Calculations on adsorbed BF₃ on bare Ti(0001) (0.84 intact molecules per nm²) with r2SCAN+rVV10 (remark: the slab's magnetism is unchecked; the slab's magnetism is probably much exaggerated; at best metastable, as a reacted form is lower in r2SCAN+rVV10) yield a shortest bond from adsorbate B to surface Ti of 2.40 angstrom, a shortest bond from adsorbate F to surface Ti of 2.20 angstrom and a largest Δd(B-F) on adsorption of 0.108 angstrom.